compound & symmetry & functional & remark & result \\
\hline
tetragonal Si$_3$C & P-4m2 & r²SCAN & may be too low, without LO-TO splitting & upper limit of the phonon spectrum 685 cm-1 \\
HoPdBi & F-43m & r²SCAN & may be too low, without LO-TO splitting & upper limit of the phonon spectrum 147 cm-1 \\
srebrodolskite (Fe$_2$Ca$_2$O$_5$) & - & r2SCAN+U & - & upper limit of the phonon spectrum 737 cm-1; first moment of the normalized phonon density of states 327 cm-1; Debye temperature Θ$_D$ based on the mean phonon frequency ⟨ω⟩ 628 K; largest phonon band gap 0 cm-1; ZPVE 60.9 meV/atom; heat capacity per unit mass at constant volume and 298 K 0.659 J g⁻¹ K⁻¹ \\
trigonal PdSrTeO$_6$ & P312 & r²SCAN & - & upper limit of the phonon spectrum 691 cm-1; highest LO phonon frequency at Γ 691 cm-1; first moment of the normalized phonon density of states 382 cm-1; Debye temperature Θ$_D$ based on the mean phonon frequency ⟨ω⟩ 733 K; largest phonon band gap 139 cm-1; ZPVE 71.1 meV/atom \\
monoclinic CdC$_2$O$_4$ & P2$_1$/c & r²SCAN & - & upper limit of the phonon spectrum 1741 cm-1; highest LO phonon frequency at Γ 1741 cm-1; first moment of the normalized phonon density of states 588 cm-1; Debye temperature Θ$_D$ based on the mean phonon frequency ⟨ω⟩ 1128 K; largest phonon band gap 421 cm-1; ZPVE 109.4 meV/atom \\
orthorhombic Mo$_2$O$_{11}$P$_2$ & Pnma & r²SCAN & - & upper limit of the phonon spectrum 1310 cm-1; highest LO phonon frequency at Γ 1310 cm-1 \\
triclinic MoTiCa$_2$O$_6$ & P-1 & r2SCAN+U & - & upper limit of the phonon spectrum 765 cm-1; first moment of the normalized phonon density of states 343 cm-1; Debye temperature Θ$_D$ based on the mean phonon frequency ⟨ω⟩ 658 K; largest phonon band gap 95 cm-1; ZPVE 63.8 meV/atom; heat capacity per unit mass at constant volume and 298 K 0.611 J g⁻¹ K⁻¹ \\
orthorhombic SnBa & Cmcm & r²SCAN & may be too low, without LO-TO splitting & upper limit of the phonon spectrum 139 cm-1 \\
tetragonal Be$_2$TeS & I-42d & r²SCAN & - & upper limit of the phonon spectrum 593 cm-1; first moment of the normalized phonon density of states 333 cm-1; Debye temperature Θ$_D$ based on the mean phonon frequency ⟨ω⟩ 639 K; largest phonon band gap 125 cm-1; ZPVE 61.9 meV/atom; heat capacity per unit mass at constant volume and 298 K 0.442 J g⁻¹ K⁻¹ \\
cubic Cu$_3$Ho$_3$Sb$_4$ & I-43d & r²SCAN & - & upper limit of the phonon spectrum 212 cm-1; first moment of the normalized phonon density of states 125 cm-1; Debye temperature Θ$_D$ based on the mean phonon frequency ⟨ω⟩ 240 K; largest phonon band gap 8 cm-1; ZPVE 23.3 meV/atom; heat capacity per unit mass at constant volume and 298 K 0.206 J g⁻¹ K⁻¹ \\
orthorhombic HfCuRbSe$_2$S & Cmcm & r²SCAN & - & upper limit of the phonon spectrum 318 cm-1; first moment of the normalized phonon density of states 142 cm-1; Debye temperature Θ$_D$ based on the mean phonon frequency ⟨ω⟩ 272 K; largest phonon band gap 0 cm-1; ZPVE 26.3 meV/atom; heat capacity per unit mass at constant volume and 298 K 0.276 J g⁻¹ K⁻¹ \\
trigonal Y$_6$BaSi$_3$B$_6$O$_{24}$F$_2$ & P3m1 & r²SCAN & - & upper limit of the phonon spectrum 1247 cm-1; highest LO phonon frequency at Γ 1240 cm-1; first moment of the normalized phonon density of states 507 cm-1; Debye temperature Θ$_D$ based on the mean phonon frequency ⟨ω⟩ 972 K; largest phonon band gap 25 cm-1; ZPVE 94.3 meV/atom \\